Computed values

tetragonal vanadium trialuminide (#139), D0_22 structure, 0.2 at.% excess V by RPBE + dilute-defect thermodynamics (remark: the same calculation in r2SCAN missed its lab check on diffusion in compounds; a lower path may exist) => effective activation energy at 300 °C of diffusion by the V interstitial, formation plus migration (in the basal plane) 4.78 eV